DFT results

Calculations on C (Fd-3m) (in tension along [111], other stresses relaxed) with r2SCAN meta-GGA yield an elastic strain energy per atom under a tensile strain of 1% of 2.1 meV atom⁻¹, an elastic strain energy per atom under a tensile strain of 2.5% of 12.6 meV atom⁻¹, an elastic strain energy per atom under a tensile strain of 5% of 47.8 meV atom⁻¹, an elastic strain energy per atom under a tensile strain of 7.5% of 100.9 meV atom⁻¹, an elastic strain energy per atom under a tensile strain of 10% of 166.9 meV atom⁻¹ and an elastic strain energy per atom under a tensile strain of 12.5% of 240.2 meV atom⁻¹.
Calculations on an ordered substitutional alloy with Y occupying 1/8 of the Al sites in aluminum nitride (AlN) (No. 186) (WZ structure, P3m1 Al7YN8 cell, charge state q = 0, (10-10)[-12-10] shear loading, other σij = 0) with r2SCAN meta-GGA yield a strain energy at 1.4% shear strain of 0.6 meV atom⁻¹, a strain energy at 3.5% shear strain of 4.0 meV atom⁻¹, a strain energy at 7% shear strain of 15.6 meV atom⁻¹, a strain energy at 10.5% shear strain of 33.8 meV atom⁻¹, a strain energy at 14% shear strain of 57.4 meV atom⁻¹ and a strain energy at 17.5% shear strain of 85.1 meV atom⁻¹.
Calculations on silicon (Si) (No. 227) (stretched along [211], otherwise unconstrained) with r2SCAN meta-GGA yield an elastic strain energy per atom under a tensile strain of 1% of 1.1 meV atom⁻¹, an elastic strain energy per atom under a tensile strain of 2.5% of 6.7 meV atom⁻¹, an elastic strain energy per atom under a tensile strain of 5% of 26.2 meV atom⁻¹, an elastic strain energy per atom under a tensile strain of 7.5% of 57.4 meV atom⁻¹, an elastic strain energy per atom under a tensile strain of 10% of 99.0 meV atom⁻¹ and an elastic strain energy per atom under a tensile strain of 12.5% of 149.4 meV atom⁻¹.
Calculations on gallium(III) nitride (GaN) (No. 186) (WZ, (11-20)[0001] shear loading, other σij = 0) with r2SCAN meta-GGA yield a strain energy at 21% shear strain of 149.8 meV atom⁻¹, a strain energy at 24.5% shear strain of 202.1 meV atom⁻¹, a strain energy at 28% shear strain of 261.2 meV atom⁻¹ and a strain energy at 31.5% shear strain of 325.7 meV atom⁻¹.